Compound  Space group  Method  Field gradient Vzz at Br [10²¹ V/m²]  Asymmetry η of the gradient at Br  Quadrupole resonance frequency of ⁷⁹Br [MHz]  Quadrupole coupling of ⁷⁹Br [MHz]
NbNBr₂  P4bm  r2SCAN+rVV10  26.17  0.88  109.6  195.3